Computed values

| crystal | space group | case | theory | remark | result |
|---|---|---|---|---|---|
| amorphous SiO2 with 4.1 OH per nm² | - | reaction HexSH → C6H13S* + H* (by S-H scission, opening one of the surface's Si-O bonds; HexSH = hexanethiol), 1.45 nm² cell | optB88-vdW//r²SCAN+rVV10 | not checked against measurements; one patch of a glass that a learned potential made; the slab has a lower form | energy of the adsorbed products relative to the separated reactants -0.42 eV |
| H on O's site in a stack of monoclinic HfO2(010) between TiN(001) electrodes with 3.7 more O per nm² | - | 2.0 Å from the electrode's outer plane at interface 1, at a site bonded to 2 Hf + 1 Ti, 9.4×10¹³ per cm² | r²SCAN | one site in one model; only its sign was checked against measurements | change in electron barrier height, ΔΦ_B,n (positive = higher EWF) -0.05 eV |
| pristine α-Al2O3(0001) | - | Al atom (in CH3Al; bonded to C, and to 3 O of the surface) of reacted AlHMe2 (split into CH3Al (on O), H (on Al) and CH3 (on Al)), coverage 0.73 per nm² | r²SCAN ΔSCF on r²SCAN+rVV10 geometries | not checked against measurements; other products may be lower | core-level Al 2p3/2 binding-energy shift (relative to Al bonded to H and 2 C in gaseous AlHMe2) -0.93 eV; initial-state part of the Al 2p3/2 shift (relative to Al bonded to H and 2 C in gaseous AlHMe2) 0.21 eV; final-state (screening) part of the Al 2p3/2 shift (relative to Al bonded to H and 2 C in gaseous AlHMe2) -1.14 eV |
| C2H4 adsorbed on amorphous Si3N4 with 4.3 NH2 and 4.3 NH per nm² | - | coverage 0.86 per nm², intact | ωB97M-V//r²SCAN+rVV10 | not checked against measurements; one small patch, and a learned potential made the glass; the surface is metastable, as it has a lower form; at best metastable, as a reacted form is lower in r2SCAN+rVV10 | adsorption energy E_ads (negative = exothermic) -0.36 eV |
| amorphous mixed oxide of indium, gallium and zinc in the atomic proportions 1:4:1 | - | O atom (bonded to 1 In and 3 Ga; to 1 In and 2 Ga without the defect; 2.43 Å from the defect) at an O vacancy holding one H (charge +1; as H on metal; the missing O was bonded to 3 Ga; nearest metals Ga at 1.8 Å, Ga at 2.0 Å, Ga at 2.2 Å, Ga at 3.1 Å and Zn at 3.1 Å) | r²SCAN | such values missed their lab check; a learned potential made the glass | ¹⁷O quadrupolar coupling constant C_Q 2.79 MHz; quadrupolar asymmetry 0.19 |
| atomically smooth, adsorbate-free Ru2Al3(110) with the Os2Al3 structure | - | 155 Å² surface cell | r²SCAN | not checked against measurements | k∥-conserving fraction of electron reflection 1; electron interband reflection coefficient 0.40 |
| Cu | Fm-3m | Ti-P pair (Ti on Cu's site and P on Cu's site), 108-site supercell, 4.45 Å apart, on lattice sites 4.37 Å apart, sharing 2 host neighbours | r²SCAN | - | nearest P–Cu separation 2.50 Å; off-center displacement of P 0.05 Å |
| a-SiCN:H (39 at.% H, Si36N22C28H54) | - | reaction Si-H + NH3 → Si-NH2 + H2 of one molecule with one Si-H bond, at one 1.49 Å bond picked as typical, with the attacked Si bonded to 2 H and 2 C, and the leaving H to 1 Si | rev-vdW-DF2 on r²SCAN+rVV10 geometries | barely checked against measurements; the glass is a bond-switching model; probably about 0.2 eV too low, to judge by coupled cluster on molecules | E_act with respect to the molecule's most favorable state next to the bond 2.02 eV |
| m-Hf0.5Zr0.5O2 (space group P21/c) with substitutional Y at 12.5% and Ce at 6.25% of cation sites plus charge-compensating vacancies at 3.12% of O sites | - | stress-free, one quasi-random Hf13Zr13Y4Ce2O62 cell | r²SCAN+rVV10 | the monoclinic phase is strongly distorted | shortest axis of the pseudocubic unit cell 5.194 Å; b_pc (a_pc ≤ b_pc ≤ c_pc) 5.199 Å; maximum pseudocubic lattice parameter 5.344 Å |
| clean Rh(111) surface | - | C atom (in C8H10O2Ru; bonded to 3 H and C; one of 2 alike) of the adsorbed product of the step Ru(dmbd)(CO)3 → Ru(dmbd)(CO)2* + CO* (dmbd = 2,3-dimethylbutadiene), coverage 1.01 per nm² | RPBE ΔSCF on r²SCAN+rVV10 geometries | its lab check passed, but had no case like this; the product may have lower forms; a charge-transfer final state, so the main line may lie higher | Fermi-referenced C 1s XPS binding energy calibrated to a single measured peak 284.35 eV |
| gas-phase reaction Nb((CH3)3CN)(N(CH3)2)3 → NbH((CH3)3CN)(N(CH3)2)2 + CH3NCH2 | - | - | optB88-vdW//PBE0-D3(BJ) | not checked against measurements | molar reaction enthalpy at 298 K 174.2 kJ mol⁻¹ |
| LuNi4B (lutetium nickel boride) | P6/mmm | - | PBEsol + Boltzmann transport | the same calculation in r2SCAN missed its lab check | ρ_ph along the a axis at 673 K 64.7 uOhm cm; phonon-limited electrical resistivity along c at 673 K 24.9 uOhm cm; direction-averaged phonon-limited resistivity at 673 K 42.2 uOhm cm |
| the reaction SiI2N(C(CH3)(NCH3))(CH3)* → SiIN(C(CH3)(NCH3))(CH3)* + I* on Si-terminated IrSi(011) (axes b < a < c) | - | - | optB88-vdW//rev-vdW-DF2 | the same calculation in rev-vdW-DF2 missed its lab check; no saddle, as the path falls straight to the products | E_max(proposed path) − E(adsorbed reactant) 0.16 eV |
| Si | - | Zn_Si–In_Si, charge -1, atom: In with 3 Si at 2.52 Å and 1 Zn at 2.85 Å, part of the defect | HSE06 ΔSCF on r²SCAN geometries | such values missed their lab check, which had only other elements; one k-point can split like atoms by about 0.3 eV | In 3d BE shift referenced to the indium-on-silicon defect with charge -1 0.81 eV |
| the gas-phase dissociative electron attachment e⁻ + TeH(NCO) → Te(NCO)⁻ + H | - | - | r²SCAN-D4//ωB97X-D3(BJ) | not checked against measurements | reaction threshold energy from thermochemistry at 0 K 0.19 eV |
| amorphous In-Ga-Zn oxide (In:Ga:Zn = 3:1:2) | - | O atom (neighbours Zn at 1.84 Å (which has 4 O), In at 2.10 Å (5 O), In at 2.13 Å (5 O); 3.04 Å from the defect) at an O vacancy holding one H (charge +1; as H on metal; the missing O was bonded to 2 In and 2 Zn; nearest metals Zn at 1.9 Å, In at 2.1 Å, In at 2.9 Å, Zn at 3.1 Å and Ga at 3.1 Å) | LAK on r²SCAN geometries | such values missed their lab check; a learned potential made the glass | ¹⁷O quadrupolar coupling constant C_Q 4.33 MHz; quadrupolar asymmetry 0.42 |
| amorphous Si2N2O with surface coverages of 1.7 nm⁻² for NH2, 3.4 nm⁻² for OH and 3.4 nm⁻² for NH | - | reaction N-H* + BCl3 → N-BCl2* + HCl, 1.18 nm² cell | optB88-vdW//r²SCAN+rVV10 | not checked against measurements; its edge-sharing tetrahedra may be unusually reactive; one patch of a glass that a learned potential made; the adsorbed by-product has given its proton to another atom; the slab has a lower form | energy of the adsorbed products relative to the separated reactants -1.15 eV; desorption energy E_des of the gas-phase product 0.67 eV |
| Mo3Si (molybdenum silicide) | Pm-3n | freestanding 0.42-nm-diameter nanowire oriented along the [111] direction, 8 atoms per repeat, as Mo6Si2, 300 K, current along the wire | PBEsol + non-self-consistent spin-orbit coupling on rescaled r²SCAN geometries | not checked against measurements; partly reconstructed from the ideal cut | conductance in the ballistic limit (Fermi energy shifted by -0.2 eV) 0.128 G₀; conductance in the ballistic limit (Fermi energy shifted by -0.1 eV) 0.0030 G₀; conductance in the ballistic limit (Fermi energy shifted by +0.1 eV) 0.0054 G₀; conductance in the ballistic limit (Fermi energy shifted by +0.2 eV) 0.207 G₀ |
| the reaction cyclo[C(CH3)(NCH3)N(CH3)SiH]* → cyclo[C(CH3)(NCH3)N(CH3)Si]* + H* on Ir(111) | - | - | rev-vdW-DF2 | this method missed its lab check; a bond is so stretched that an adsorbate may be little more than its pieces | activation barrier relative to the adsorbed reactant 0.45 eV |
| one Cu atom on free-standing pristine monolayer h-BN, at 6% biaxial tension | - | - | RPBE on r²SCAN+rVV10 geometries | the same calculation in r2SCAN+rVV10 missed its lab check | E_bind at the most favourable binding site, free-atom reference, positive when bound 0.01 eV; E_TS (through-sheet penetration, free atom = 0) 4.37 eV |
| loss of SiCl from cyclo[C(CH2CH3)(SiCl)CHCHCHCH](a) to give EtCp(a) + SiCl(a) on CoSi2 (Si-terminated (111) surface) | - | - | r²SCAN+rVV10//rev-vdW-DF2 | the same calculation in rev-vdW-DF2 missed its lab check | activation barrier relative to the adsorbed reactant 1.06 eV |
| gas-phase reaction Al(CH3CH(CH3)O)(CH3)2 + Si(NH2)4 → Al(CH3)2(NH2) + Si(NH2)3(OCH(CH3)2) | - | second reactant: a molecular model of an amino group; surface modeled: silicon nitride | transition-state theory with Eckart tunneling on PBE0-D3(BJ)//ωB97X-D3(BJ) | not checked against measurements; the pair has a much lower bound form, so the molecule may stay on the site instead; overstated, as the saddle lies below the reactants | log10 k_HPL at 100 °C (k in cm³/molecule/s) -9.8; log10 k_HPL at 200 °C (k in cm³/molecule/s) -11.1; log10 k_HPL at 300 °C (k in cm³/molecule/s) -12.0; log10 k_HPL at 400 °C (k in cm³/molecule/s) -12.7 |
| WO3 (tungsten oxide) | P21/c | Al_W | DD-RSH-CAM | a charge may not be stable | zero-phonon line (ZPL) for electron capture at q = +2 1.98 eV; structural relaxation energy after a defect of charge +2 captures an electron 1.53 eV; mean phonon energy ħω for electron capture at q = +2 101 meV; classical barrier for electron capture by multiphonon emission at a center of charge +2 0.03 eV |
| monoclinic HfO2 | P21/c | Fe_i, charge -1, spin 1/2, about C1 symmetry, nucleus: Fe with 4 O at 1.95 to 2.20 Å and 5 Hf at 2.55 to 2.74 Å, part of the defect and with the most spin | PBEsol on HSE06 geometries | - | Voronoi spin population of the atom 1.177 electrons |
| wurtzite Al0.67Sc0.33N(0001) thin-film capacitor with its top and bottom Pt(001) electrodes shorted together | - | 8 cation planes thick, ordered alloy with zigzag chains of the rarer cation, fcc Pt strained to fit the film, abrupt single-domain model | RPBE on r²SCAN+rVV10 geometries | not checked against measurements; the electrode is strained by up to 5.8% | out-of-plane electric field E_z inside the film (negative if antiparallel to P) 1.1 MV/cm |
| bare monoclinic ZrO2(-111) | - | C atom (in C3H9Si; bonded to 3 H and Si; one of 3 alike) of reacted SiHMe3 (split into C3H9Si (on O) and H (on Zr)), coverage 0.75 per nm² | r²SCAN ΔSCF on r²SCAN+rVV10 geometries | not checked against measurements; other products may be lower | core-level C 1s binding-energy shift (relative to C bonded to 3 H and Si in gaseous SiHMe3) -0.69 eV; initial-state part of the C 1s shift (relative to C bonded to 3 H and Si in gaseous SiHMe3) 0.61 eV; final-state (screening) part of the C 1s shift (relative to C bonded to 3 H and Si in gaseous SiHMe3) -1.30 eV |
| gas-phase dissociative electron attachment e⁻ + InMeBr2 → InBr2 + CH3⁻ | - | - | r²SCAN-D4//ωB97X-D3(BJ) | not checked against measurements | reaction threshold energy from thermochemistry at 0 K 2.46 eV |
| elementary step SiF* + H* → HF* + Si* on NiSi(111) with mixed Ni/Si termination | - | - | r²SCAN+rVV10//rev-vdW-DF2 | not checked against measurements | surface reaction energy ΔE, each adsorbate in its own cell 1.97 eV |
| interstitial H in a stack of orthorhombic Hf0.5Zr0.5O2 between W(001) electrodes | - | 8.1 Å from the electrode's outer plane at interface 1, in the orthorhombic Hf0.5Zr0.5O2, 7.5×10¹³ per cm² | r²SCAN | one site in one model | charge state at the electrode Fermi level -1 e; electron transfer to the electrode from the defect (QTAIM/Bader), number of electrons -0.21; Bader partial charge of H -0.54 e; shortest bond length of the H atom, to Zr 2 Å |
| the gas-phase dissociation ReS3 → ReS2 + S | - | - | PBE0-D3(BJ)//ωB97X-D3(BJ) | not checked against measurements | 0 K bond dissociation energy 4.90 eV |
| a-InGaZnO4 (cooling rate 3 K/ps) | - | O atom (bonded to 3 Ga at 1.80 to 1.97 Å), defect-free, quenched sample 1 | r²SCAN | such values missed their lab check; a learned potential made the glass | ¹⁷O quadrupolar coupling constant C_Q 4.88 MHz; quadrupolar asymmetry 0.53 |
| amorphous In-Ga oxide (In:Ga = 2:1) | - | Ga atom (bonded to 4 O; to 5 O without the defect; 2.10 Å from the defect) at an O vacancy holding one H (charge +1; as H on metal; the missing O was bonded to 3 In and 1 Ga; nearest metals In at 2.1 Å, Ga at 2.1 Å, In at 2.4 Å, In at 2.6 Å and In at 3.3 Å) | r²SCAN | not checked against measurements; a learned potential made the glass; without the cell's charged background, about 0.2 eV higher per unit of positive charge; with the core hole its sign may differ | initial-state ΔBE(Ga 1s) vs. the Ga mean in the defect-free film 0.38 eV; initial-state Ga 1s core-level binding energy shift relative to the same atom in the defect-free structure 0.45 eV |